Calculated properties

- Zn2Ag6La [P4/mmm]: r2SCAN permittivity at 633 nm (ε1) -16, permittivity at 633 nm (ε2) 11
- NaPdHg [Imma]: r2SCAN permittivity at 633 nm (ε1) -8.5, permittivity at 633 nm (ε2) 14
- Lu5Ga3 [P63/mcm]: r2SCAN permittivity at 633 nm (ε1) -2.0, permittivity at 633 nm (ε2) 17
- Zr3BP [Cmcm]: r2SCAN permittivity at 633 nm (ε1) 5.7, permittivity at 633 nm (ε2) 21